Simulation summary

[r2SCAN on r2SCAN+rVV10 geometries] clean α-Al2O3(0001) slab, surface Al atom (bonded to 3 O, and to N of the adsorbate; 0.2 Å above the adsorbate-free surface's top heavy atom) beside intact adsorbed N2, coverage 0.73 per nm²: Bader charge of Al (ground state) = 2.47 e, Bader charge of Al (with the core hole, counting its charge) = 2.95 e